{"compound": "Pb4SnSe2Te3", "space_group": "C2/m, #12", "system": "(010)-oriented surface, 8.9-Å-thick slab", "method": "HISS", "IP [eV]": 5.14}
{"compound": "Pb5SnS4Se2", "space_group": "P-3m1, #164", "system": "(10-10)-oriented surface, 3.6-Å-thick slab", "method": "SOGGA", "IP [eV]": 4.18}
{"compound": "NaBi3O4Br2", "space_group": "Amm2, #38", "system": "(110)-oriented surface, 7.8-Å-thick slab", "method": "HSE06", "IP [eV]": 6.01}
{"compound": "SnGe4S4Te", "space_group": "R3m", "system": "(11-20) surface, 3.9 Å film", "method": "r2SCAN", "IP [eV]": 5.12}
{"compound": "Ag2HgGeSSe3", "space_group": "Cm, #8", "system": "(010)-oriented surface, 16.6-Å-thick slab", "method": "PBEsol", "IP [eV]": 5.70}
{"compound": "Cs2KRhCl6", "space_group": "Fm-3m, #225", "system": "(110)-oriented surface, 7.4-Å-thick slab", "method": "SG4", "IP [eV]": 5.00}
{"compound": "silicon ditelluride (SiTe2)", "system": "neutral tellurium vacancy defect (site 2 of 2) in a sheet, periodic cell with 24 atoms", "method": "HSE06", "IP [eV]": 5.64}
{"compound": "Cd4S3Te", "space_group": "Cm", "system": "(010) surface, 8.5 Å film", "method": "vdW-DF3-opt1", "IP [eV]": 5.92}
{"compound": "In2TeSe", "space_group": "Cm, #8", "system": "two-dimensional crystal, 4-layer slab", "method": "PBEsol+D3(BJ)", "remark": "doubtful", "IP [eV]": 5.07}
{"compound": "indium phosphide (InP)", "space_group": "P42/mnm, #136", "system": "(001)-oriented surface, 18.7-Å-thick slab", "method": "r2SCAN+D3(BJ)", "IP [eV]": 5.33, "experiment": "InP (phase not stated): ionisation energy = 5.69 eV (photothreshold)"}
{"compound": "BaSrTe2", "space_group": "R3m, #160", "system": "(11-20)-oriented surface, 7.0-Å-thick slab", "method": "r2SCAN", "IP [eV]": 4.16}
{"compound": "CdSn3Se4", "space_group": "R-3m, #166", "system": "(10-10)-oriented surface, 6.0-Å-thick slab", "method": "LDA", "IP [eV]": 4.95}